First-principles data

Calculations on VMoB2 (space group Cm) with GAM (remark: doubtful: it includes the strain energy of another functional's geometry) yield an energy relative to the Amm2 order of 16.50 meV/atom.
With WC, we obtain for ordered Mg3Si0.5Ge1.5 (space group #8) (remark: doubtful: it includes the strain energy of another functional's geometry) an energy relative to the Amm2 order of 0.177 meV/atom.
With MS-B86bl, we obtain for Nb3VAu2 (space group #2) (remark: doubtful: it includes the strain energy of another functional's geometry) an energy relative to the Amm2 order of 3.822 meV/atom.
With rMS-RPBEl, we obtain for Zr2IClBr4 (space group #8) (Cm ordering, 67% unlike pairs) (remark: doubtful: it includes the strain energy of another functional's geometry) an energy relative to the Amm2 order of -1.122 meV/atom.
With mBEEF, we obtain for RbScGaF7 (space group #71) (remark: doubtful: it includes the strain energy of another functional's geometry) an energy relative to the Amm2 order of -16.23 meV/atom.
Calculations on Sc2ZrNiCu2Ga3 (space group Cm) with HISS (remark: doubtful: it includes the strain energy of another functional's geometry) yield an energy relative to the Amm2 order of -2.128 meV/atom.
Calculations on GaAl3P2As2 (space group #5) with SevenNet-l3i5 (machine-learned potential) yield an energy relative to the Amm2 order of 0.294 meV/atom.
Calculations on WMo2CrC4 (space group #8) with HSE (remark: doubtful: it includes the strain energy of another functional's geometry) yield an energy relative to the Amm2 order of -2.151 meV/atom.
With HSE, we obtain for Mn2Ga2AlIn (space group Pmm2) (Pmm2 order with 0% unlike pairs) (remark: doubtful: it includes the strain energy of another functional's geometry) an energy relative to the Amm2 order of 2.902 meV/atom.
Calculations on GeSn3TeSe3 (space group #71) with M06-SX (remark: doubtful: it includes the strain energy of another functional's geometry) yield an energy relative to the Amm2 order of 11.94 meV/atom.
Calculations on In3GaP2As2 (space group #5) with r²SCAN yield an energy relative to the Amm2 order of -0.724 meV/atom.
Calculations on ordered Ta1.5Nb0.5Ru (space group #1) with MACE-MPA-0 (machine-learned potential) yield an energy relative to the Amm2 order of -0.538 meV/atom.
Calculations on InGa2BP4 (space group P1) with PET-OMAD-S (machine-learned potential) yield an energy relative to the Amm2 order of -10.67 meV/atom.
Calculations on Cd2HgZnSe4 (space group #46) with r2SCAN0 (remark: doubtful: it includes the strain energy of another functional's geometry) yield an energy relative to the Amm2 order of -0.960 meV/atom.
With GFN1-xTB (tight binding), we obtain for Ga4As3Bi (space group P-43m) an energy relative to the Amm2 order of -12.02 meV/atom.
With r²SCAN, we obtain for Ti3Ir2NiIn2Si (space group #38) (Pm ordering, 30% unlike pairs) (remark: doubtful: a label or description may not fit the structure that was computed) an energy relative to the Amm2 order of 0.000 meV/atom.
With r²SCAN, we obtain for Co2RuNiCu3 (space group #42) (I4mm ordering, 0% unlike pairs) (remark: doubtful) an energy relative to the Amm2 order of -11.60 meV/atom.
With mBEEF, we obtain for Sr3Pd3Ga2Sn (space group #44) (remark: doubtful: it includes the strain energy of another functional's geometry) an energy relative to the Amm2 order of 5.580 meV/atom.
Calculations on PbSnTe2 (space group #2) (C2/m ordering) with N12 (remark: doubtful: it includes the strain energy of another functional's geometry) yield an energy relative to the Amm2 order of 0.635 meV/atom.
With HSE, we obtain for Ti3TaNb2GeSi2 (space group #46) (remark: doubtful: it includes the strain energy of another functional's geometry) an energy relative to the Amm2 order of -0.088 meV/atom.
Calculations on CaMgZn2Se4 (space group #44) with r²SCAN yield an energy relative to the Amm2 order of 4.988 meV/atom.
With B1WC, we obtain for KTlInF7 (space group #74) (Imm2 ordering, 0% unlike pairs) (remark: doubtful: it includes the strain energy of another functional's geometry) an energy relative to the Amm2 order of -2.022 meV/atom.
Calculations on Cd2Hg2SeTe3 (space group Cm) with r²SCAN yield an energy relative to the Amm2 order of -0.652 meV/atom.
Calculations on ordered Sn0.25Ge0.125Si0.625 (space group #1) with MS1 (remark: doubtful: it includes the strain energy of another functional's geometry) yield an energy relative to the Amm2 order of 6.289 meV/atom.